Simulation summary

InBNP (P3m1) was studied in PET-OMAD-S+D3(BJ) (machine-learned potential), where its enthalpy of formation equals 0.36 eV per atom.
Within GGA-PBE, cubic Al1 Mn1 Rh1 Ta1 (F4̄3m) is found to have an enthalpy of formation of -0.56 eV per atom.
Within GGA-PBEsol, TaNb2N3 (C2/m) is found to have an enthalpy of formation of -1.34 eV per atom.
PbZnO2 (P4mm) was studied in rVV10, where its enthalpy of formation equals -1.17 eV per atom.
Within r2SCAN+D3(BJ), trigonal S2 Se4 Sn3 (P3̄m1) is found to have an enthalpy of formation of -0.48 eV per atom.
orthorhombic Cl4 Li2 Mn1 (Fmmm) was studied in MACE-MPA-0 (machine-learned potential), where its enthalpy of formation equals -1.59 eV per atom.
Within GGA-PBE, orthorhombic O6 Pb1 Ru2 Sr1 (Imm2) is found to have an enthalpy of formation of -1.39 eV per atom.
rhombohedral Ag1 Cl2 Li1 (R3̄m) was studied in r2SCAN+D3(BJ), where its enthalpy of formation equals -1.37 eV per atom.
Within SevenNet-0 (machine-learned potential), trigonal Co1 Ir2 (P3̄m1) is found to have an enthalpy of formation of 0.02 eV per atom.
Within BLYP, monoclinic Hf1 Nb2 S8 Zr1 (P2/m) (remark: doubtful: it includes the strain energy of another functional's geometry) is found to have an enthalpy of formation of -0.86 eV per atom.
ScGa2AlN4 (Cmm2) was studied in r²SCAN (remark: doubtful: it includes the strain energy of another functional's geometry), where its enthalpy of formation equals -0.97 eV per atom.
trigonal Ba3 O9 Sn2 Zr1 (P3̄m1) was studied in GGA-PBEsol, where its enthalpy of formation equals -2.66 eV per atom.
Within PBE+U, monoclinic Cd1 F9 Fe2 Na1 (C2/c) is found to have an enthalpy of formation of -2.67 eV per atom.
orthorhombic Hf2 Ir1 O8 Ta1 (Cmm2) was studied in LDA, where its enthalpy of formation equals -3.04 eV per atom.
Zr2NbCN2 (I4mm) was studied in r²SCAN (remark: doubtful: it includes the strain energy of another functional's geometry), where its enthalpy of formation equals -1.41 eV per atom.
trigonal Cu1 O2 Zn1 (P3m1) was studied in GGA-PBEsol, where its enthalpy of formation equals -0.92 eV per atom.
tetragonal Mg1 Mo1 O4 (I4₁/amd) was studied in TPSS (remark: doubtful: it includes the strain energy of another functional's geometry), where its enthalpy of formation equals -2.20 eV per atom. In the lab, Mg1 Mo1 O4 (C2/m) shows a formation enthalpy of -329.9 kcal/mol (298 K).
Within PET-OMAD-S+D3(BJ) (machine-learned potential), trigonal As2 Hf2 S1 (P3̄m1) (remark: doubtful: it relaxed to a cell whose proportions differ from the given one's by over 8%) is found to have an enthalpy of formation of -0.86 eV per atom.
Within rVV10, orthorhombic Mo1 O6 Re1 (Amm2) is found to have an enthalpy of formation of -1.87 eV per atom.
Within PET-OMat-S (machine-learned potential), rhombohedral ordered Ge₁.₅Sn₁.₅N₄ (R3̄m) is found to have an enthalpy of formation of 0.16 eV per atom.
cubic Al8 Co7 Ga8 Hf6 (Fm3̄m) was studied in GGA-PBE, where its enthalpy of formation equals -0.44 eV per atom.
cubic antiperovskite Sr₃PbO was studied in revTPSS, where its enthalpy of formation equals -1.50 eV per atom.
Within GGA-PBEsol, tetragonal S2 Zr1 (P4₂/nmc) is found to have an enthalpy of formation of -1.42 eV per atom. When S2 Zr1 (hexagonal, P-3m1) is measured, the formation enthalpy is -577.4 kJ/mol (298 K).
Within GGA-PBEsol, CuGaSn2O6 (Pmm2) is found to have an enthalpy of formation of -1.26 eV per atom.